{"compound": "4H-SiC", "space_group": "No. 186", "system": "C_{Si}-Ga_{Si} complex, 4H polytype, charge 0, spin 1/2, on the hexagonal site of Si and the quasi-cubic site of Si, about Cs symmetry, nucleus: Si with 4 C at 1.87 to 1.93 Å, 1.93 Å from the atom with the most spin, mean of 2 alike", "method": "r²SCAN on HSE06 geometries", "remark": "the isotropic part lacks core polarization", "²⁹Si Fermi contact term [MHz]": 22.7, "²⁹Si anisotropic HFCC A_aniso (A∥ = A_iso + 2A_aniso) [MHz]": -1.09}